Simulation summary

- Pt₂Pd₃Yb (Cmmm, No. 65): SevenNet-0 (machine-learned potential) (remark: doubtful: the cell and its end members may not have kept one structure) mixing energy relative to YbPt₅ and YbPd₅ in the P6/mmm structure -16.46 meV atom⁻¹